First-principles data

[r2SCAN meta-GGA] β′-AgCd, V_Cd⁰ defect, periodic cell with 32 atoms: mean outward shift of the defect site's first shell of neighbours = -0.118 Å, largest shift of a host atom = 0.118 Å